First-principles data

DFT (r2SCAN) predicts that CuAuSn [No. 139] (at the r2SCAN equilibrium geometry) has a ballistic conductance per unit area across the (001) plane of 0.525 ×10¹⁵ S/m², a ballistic conductance per unit area across the (100) plane of 0.756 ×10¹⁵ S/m², a ballistic conductance per unit area across the (110) plane of 0.726 ×10¹⁵ S/m², a ballistic conductance per unit area across the (101) plane of 0.756 ×10¹⁵ S/m² and a ballistic conductance per unit area across the (111) plane of 0.728 ×10¹⁵ S/m².

r2SCAN ΔSCF on HSE06 geometries predicts that an O atom (bonded to 1 Si at 1.62 Å and 1 Hf at 2.03 Å with an angle of 124°; 2.9 Å from the defect's centre; 0.8 Å into the amorphous HfO2 from the SiO2/HfO2 interface nearest the channel's upper face) at an O vacancy (charge 0; 1.6 Å into the amorphous SiO2 from the SiO2/HfO2 interface nearest the channel's upper face) in a stack of HfO2/SiO2 on a (110)-oriented silicon substrate (remark: atoms' shifts narrowly missed their lab check; one small model of the interface; includes this model's interface dipole) has an O 1s XPS peak shift on the binding-energy scale, measured from the mean position inside the defect-free amorphous SiO2 covering the top of the channel of -1.14 eV.

DFT (r2SCAN) predicts that Co migration by the interstitial mechanism in TaN [P-6m2] has a QTAIM (Bader) net atomic charge of Co at the saddle point of -0.11 e, a magnetic moment of Co at the transition state of 0.45 μ_B, a defect relaxation volume in the saddle-point configuration of 19.9 Å3, a d_min(Co-N) at the TS of 1.72 angstrom and a d_min(Co-Ta) at the TS of 2.00 angstrom.

RPBE//rev-vdW-DF2 gives cleavage of Al(CH3)Br2* into AlBr2* and CH3* on γ-TiAl(110) terminated by Al an ETS − EIS, with the adsorbed reactant as initial state of 0.36 eV and a transition-state energy referenced to the vapour-phase reactant of -0.63 eV.

r2SCAN+rVV10 gives WCl5 adsorbed on a full inhibitor layer of butanethiol (bound by BuSH → C4H9* + S* + ½ H2; 2.7 per nm²), less one molecule per cell, on bare W(110) surface (A = 1.48 nm² per cell) a d_min(Cl_molecule–W_surface) of 2.49 angstrom, a nearest molecule-to-surface W-W distance of 2.59 angstrom, a W height of the precursor above the pristine layer's top heavy atom of -2.2 angstrom and a Bader charge of the adsorbate of -1.72 e.

transition-state theory on optB88-vdW//r2SCAN+rVV10 predicts that the reaction N-H* + AlHMe2 → N-AlMe2* + H2 (AlHMe2 = hydridodimethylaluminium) on a-Si3N4 surface bearing 4.3 NH2 groups and 4.3 NH groups per nm² (1.16 nm² supercell, gas pressure 10 Pa) (remark: r2SCAN+rVV10 missed its lab check on sticking probabilities; a higher saddle may lie on the way; its edge-sharing tetrahedra may be unusually reactive; one patch of a glass that a learned potential made; the slab has a lower form) has an Arrhenius activation energy referenced to the adsorbed state at 250 °C of 0.62 eV, a base-10 logarithm of the unimolecular rate constant from the adsorbed state in s⁻¹ at 250 °C of 7.1, a decadic logarithm of the reverse reaction rate constant, k in s⁻¹, at 250 °C of 10.6 and a base-10 logarithm of the reactive sticking coefficient, 250 °C of 0.0.

a collision-limit estimate on ωB97M-V//PBE0-D3(BJ) predicts that the gas-phase reaction BH2(NHtBu) → BH2 + NHtBu (remark: not checked against measurements) has a log10 of the upper limit to the high-pressure-limit rate constant (s⁻¹) at 200 °C of -44.3, a log10 of the upper limit to the high-pressure-limit rate constant (s⁻¹) at 300 °C of -33.2 and a log10 of the upper limit to the high-pressure-limit rate constant (s⁻¹) at 400 °C of -25.3.

DFT (r2SCAN) gives interstitial Zn in amorphous LaAlO3 (q = +2, mean over supercells) (remark: a learned potential made the glass) a q_Bader(Zn) at the migration saddle of 1.23 e, a transition-state total magnetic moment for migration of 0 μ_B, a shortest interatomic distance to Zn at the migration transition state of 1.85 angstrom and a distortion energy of the amorphous matrix at the saddle point for migration of 4.20 eV.

r2SCAN+rVV10 gives wurtzite AlN with Mg on 8.33% of the cation sites and Zr on 8.33% of the cation sites ((0001) film at 0% biaxial strain, one quasi-random Al40Mg4Zr4N48 cell) a mean in-plane Born effective charge of N (plane normal to c) of -2.61 e and an average Born effective charge of N along the c axis of -2.80 e.

CCSD(T)//ωB97X-D3(BJ) gives the gas-phase dissociation BMe2(AsH3) → BMe2 + AsH3 (remark: not checked against measurements; the neutral has a lower form) a bond strength (BDE, 0 K) of 0.46 eV.

PBE0-D3(BJ)/SMD//B3LYP-D4 predicts that the aqueous oxidation of the Si-H bond of Si(NH2)3-H (a cluster model of hydrogen-rich nitride or polysilazane) by H2O2 (microsolvated by 3 additional H2O, c(etchant) = 1 mol/L, oxidation in multiple steps) (remark: this method missed its lab check; the change with temperature is unreliable; probably overstates the barrier, as another protonated group would leave first) has a log10 of the pseudo-first-order Eyring rate constant per bond in s⁻¹ at 80 °C and 1 mol/L etchant of 3.2.

transition-state theory on rev-vdW-DF2//r2SCAN+rVV10 predicts that the reaction aniline → C6H6N* + H* (by C-H scission, with the H going to the surface's N) on bare TiN(100) (1.16 nm² cell, gas at 10 Pa) (remark: this method missed its lab check on sticking probabilities; with estimated vibrations) has a base-10 logarithm of the unimolecular rate constant from the adsorbed state in s⁻¹ at 250 °C of 0.0.